Within DFT (PBE), cubic aluminium nitride (AlN) [No. 216] is found to have a total energy per atom referenced to the wurtzite (B4) structure of 21.44 meV per atom. Within PBE+D3, zinc-blende ZnO is found to have a total energy per atom referenced to the wurtzite (B4) structure of 6.54 meV per atom.